Task: estimate the N12 result for a neutral S-on-Mo antisite in WMo2S6 (Cm) (36-atom cell, from the pure elements) (remark: doubtful: it includes the strain energy of another functional's geometry).
Answer: ΔE_f 6.37 eV

Task: estimate the HSE06 result for a Cd_Ga center (6-fold site) in Ga2GeO5 (Pnnm, orthorhombic) (1 of 8 replaced) (remark: doubtful: it includes the strain energy of another functional's geometry).
Answer: energy of substitution 4.72 eV

Q: What does WC give for the (110) facet of TiPd4 (I4/m, tetragonal) (t_film = 13.1 Å)?
A: The DOS near E_F (about ±0.2 eV) is 0.913 states/eV per atom.

Q: What does PET-OMat-S (machine-learned potential) give for WMnRh6 (P4/mmm, tetragonal)?
A: The cell volume per atom is 14.1 Å3/atom.

Q: What does GGA-PBEsol give for a neutral Al_Sr center in SrCaAuAl (Amm2, orthorhombic) (24-atom supercell, referenced to the pure elements)?
A: The ΔE_f is 0.64 eV.

Task: estimate the r²SCAN result for the (001) surface of CsRb4Br5 (Immm) (12.2 Å film).
Answer: ionization potential 5.59 eV

Task: estimate the r²SCAN result for the (001) facet of YAsTe (Pnma, orthorhombic) (t_film = 4.0 Å).
Answer: E_vac − E_F 5.21 eV

Q: What does r²SCAN give for a Zn_Au center in NaAuTe (P63/mmc, hexagonal) (1 of 8 replaced)?
A: The a-axis lattice constant is 4.664 Å, the length of lattice vector c is 8.311 Å, the doped-site bond distance d_avg, averaged over the 3 nearest neighbours is 2.704 Å and the volume change per atom is -1.750 %.